First-principles data

According to r2SCAN, pyrochlore Gd$_2$Hf$_2$O$_7$ has an incompressibility of 182 GPa.
At the r2SCAN level, MnSn$_4$Ti (space group P6$_2$22, hexagonal) shows a maximum magnetic moment on an individual atom of 3.66 μ_B, a magnetization of 0.27 T, a magnitude of the spin polarization at the Fermi level of 12 % and an energy advantage of parallel spin alignment over the best alternative arrangement of 46 meV per magnetic atom.
At the the study of doping limits (r²SCAN, against HSE06's band edges) level, GeMg$_2$P$_4$Sn (space group I$\bar{4}$, tetragonal) shows an n-type doping limit (E$_{CBM}$ − E$_F$) of 0.40 eV and an E$_F$ − E$_V$ at the p-type doping limit of 0.65 eV.
At the HSE06 level, Cu$_8$IrO$_{40}$Ti$_{15}$ (space group P1, triclinic) shows a computed energy band gap of 1.83 eV.
At the r2SCAN level, orthorhombic HoPd6Cu6 (space group Immm, no. 71) shows an atomic volume of 14.2 A^3/atom.
According to DD-RSH-CAM with spin-orbit coupling, BaP$_3$ (space group C2/m, monoclinic) has a computed energy by which the lowest direct gap exceeds the band gap with the DD-RSH-CAM functional of 0.17 eV.
According to r2SCAN, AsPd$_5$Zn$_2$ (space group Pbam, orthorhombic) has a magnetic moment of 0.00 μB/atom.
According to r2SCAN, the (211) surface of B2 ScRu (space group Pm-3m) has a surface energy σ of 2.18 J/m2.